DFT results

Sb$_{2}$Te$_{3}$ in #164, +1% uniaxial strain along [1-100] by r2SCAN+D3(BJ) → calculated minimum direct energy gap 0.401 eV
MgPb$_{2}$Zn$_{3}$Te$_{6}$ in #25 by r²SCAN → formation energy per atom -0.5 eV per atom
ScPO$_{4}$ in #63 by MS1 → formation energy per atom -3.0 eV per atom
Ni4InGa5 in Cm by PBEsol → mean atomic volume 14 Å³ per atom
Ag$_{3}$NbSeTe$_{3}$ in #160, Cm order with 50% unlike pairs by MACE-MPA-0 (machine-learned potential) → mean atomic volume 33 Å³ per atom
TaRuCu$_{4}$ in #216 by PBEsol → density of states N(E) averaged over approximately E$_{F}$ ± 0.2 eV 0.633 states/eV per atom, G$_{VRH}$ 86.91 GPa, isotropic Young's modulus in the Voigt–Reuss–Hill (VRH) scheme 231.1 GPa, elastic stiffness c11 370.0 GPa, elastic stiffness c12 154.4 GPa, elastic stiffness c44 75.21 GPa
Hg$_{2}$CdO$_{3}$ in #36, on the lattice of Hg2ZnO3 by B1WC (remark: doubtful) → calculated minimum direct energy gap 1.098 eV
ScBiO4 in Cmmm, +0.5% biaxial strain in the (010) plane by MN12-SX → calculated band gap 2.1 eV
Ni$_{2}$AuCuIn$_{2}$ in #187 by r2SCAN+rVV10 → mean atomic volume 15 Å³ per atom
Y$_{2}$Fe$_{17}$ in #166 by PBEsol → formation energy per atom 0.0 eV per atom
COTe in #160, at 2 GPa by rVV10 → mean atomic volume 23 Å³ per atom
ScAu$_{4}$As$_{2}$ in #136 by HSE06 → calculated band gap 0.0 eV
MnFe$_{3}$PtNi$_{3}$ in #44, +1% biaxial strain in the (001) plane, other dimensions held by r²SCAN → density of states N(E) averaged over approximately E$_{F}$ ± 0.2 eV 0.604 states/eV per atom, DOS spin polarization near E$_{F}$ -53.18 %, maximum spin magnetic moment on a single atom 3.738 μ_B, strain energy E$_{s}$ 2.815 meV per atom, average in-plane normal stress (+ tensile, − compressive) 3.584 GPa
TaCoRh6 in P4/mmm by PBEsol → mean atomic volume 14 Å³ per atom
Pb$_{3}$CdSSe$_{3}$ in #99, +0.5% biaxial strain in the (001) plane by PBEsol → mean atomic volume 26 Å³ per atom
MnCo$_{2}$Al$_{5}$ in #139 by PBEsol → density of states N(E) averaged over approximately E$_{F}$ ± 0.2 eV 0.418 states/eV per atom, DOS spin polarization near E$_{F}$ 37.36 %, maximum spin magnetic moment on a single atom 2.120 μ_B, magneto-crystalline anisotropy energy per atom (positive values indicate an easy axis) 0.002 meV per atom, K$_{u}$ 0.026 MJ/m³, orbital moment of the most magnetic element 0.010 μ_B
Ga$_{2}$TeSe$_{4}$ in #87, +2% uniaxial strain along [001], other dimensions held by r²SCAN → CBM effective mass 0.26 m₀
TiRh4Al5 in P4/mmm by PBEsol → density of states N(E) averaged over approximately E$_{F}$ ± 0.2 eV 0.340 states/eV per atom
CaO$_{6}$Br$_{2}$ in #15 by r²SCAN → harmonic average of the effective mass of holes over crystal directions 1.978 m₀, G$_{VRH}$ 16.96 GPa, isotropic Young's modulus in the Voigt–Reuss–Hill (VRH) scheme 43.90 GPa, Poisson's ratio from the Hill-averaged bulk and shear moduli 0.294, polycrystalline P-wave velocity 4.015 km s⁻¹
Cs$_{2}$Rb$_{2}$Mg$_{4}$Sb$_{3}$As in #107, on the lattice of Cs2K2Mg4Sb3As by r²SCAN → θ$_{D}$ from elastic constants 185.3 K
PtPd$_{2}$Zn$_{6}$ in #12, -2.25% biaxial strain in the (001) plane by HISS → mean atomic volume 14 Å³ per atom
Y$_{2}$CuZn$_{4}$Ga$_{3}$ in #115, +2% biaxial strain in the (100) plane by r2SCAN+SOC → density of states N(E) averaged over approximately E$_{F}$ ± 0.2 eV 0.341 states/eV per atom, strain energy E$_{s}$ 7.633 meV per atom, average in-plane normal stress (+ tensile, − compressive) 3.178 GPa
BaSn$_{2}$Te$_{3}$ in #164, P-3m1 order with 17% unlike pairs by r²SCAN → mean atomic volume 36 Å³ per atom
PtHgF6 in R-3, +1.6% uniaxial strain along [0001], other dimensions held by HSE06 → calculated minimum direct energy gap 3.615 eV, strain energy E$_{s}$ 0.247 meV per atom, σ (uniaxial, tension positive) 0.803 GPa
AgCuSe in #194 by PBEsol → density of states N(E) averaged over approximately E$_{F}$ ± 0.2 eV 0.043 states/eV per atom, elastic stiffness c11 124.4 GPa, elastic stiffness c12 137.2 GPa, elastic stiffness c13 65.53 GPa, elastic stiffness c33 63.05 GPa, elastic stiffness c44 -2.66 GPa
Sn$_{2}$Zn$_{2}$SeTe$_{3}$ in #65 by PBEsol → formation energy per atom -0.2 eV per atom
stannite Ag₂ZnGeS₄ by PBEsol → harmonic average of the effective mass of holes over crystal directions 0.249 m₀
Fe6Pd5Ni in Immm by MACE-MPA-0 (machine-learned potential) → mean atomic volume 14 Å³ per atom
In$_{6}$NSb$_{5}$ in #47 by r²SCAN → density ρ 7.147 g/cc, mean nearest-neighbor separation 2.906 Å, unit cell dimension a 3.181 Å, b-axis length 8.542 Å, lattice parameter c 11.21 Å, average N-site bond length (10 nearest neighbors) 2.751 Å
Cu2CdSnS2Se2 in C2 by PBEsol → mean atomic volume 22 Å³ per atom
CaYCo in #63, spins ferromagnetic by PBEsol → magnetic moment 0.0 μB per atom
Cs$_{2}$NaScCl$_{6}$ double perovskite, +1% biaxial strain in the (001) plane by rSCAN → strain energy E$_{s}$ 0.182 meV per atom, average in-plane normal stress (+ tensile, − compressive) 0.499 GPa